First-principles data

BEEF-vdW predicts that Ti2RuCoSb2 (space group R3m) has a formation enthalpy of -0.5 eV per atom.